compound	symmetry	functional	theoretical band gap [eV]
SrSiO3	Pm-3m	r2SCAN+rVV10	3.8